RhFe₄Ta (space group F4̄3m) by HSE12s → total magnetic moment per cell 47.83 Bohr magnetons, largest atomic spin magnetic moment 3.188 Bohr magnetons
Ca3Al3Si2NbO14 (space group P321), Hg substituting for Al, 1 in 6 by DFT (PBEsol) → total magnetic moment per cell 1 Bohr magnetons, largest atomic spin magnetic moment 0.227 Bohr magnetons
RhCaF₆ (space group R3̄), substitutional lanthanum on the calcium site (La_Ca), on 1 of 4 sublattice sites by DFT (r2SCAN) → total magnetic moment per cell 3 Bohr magnetons, largest atomic spin magnetic moment 0.580 Bohr magnetons
Cr₂ZrHf₂N₅ (space group R3̄m), neutral hafnium on the zirconium site (Hf_Zr), 40-atom simulation cell by hybrid DFT (HSE06) → total magnetic moment per cell 22.52 Bohr magnetons, largest atomic spin magnetic moment 2.678 Bohr magnetons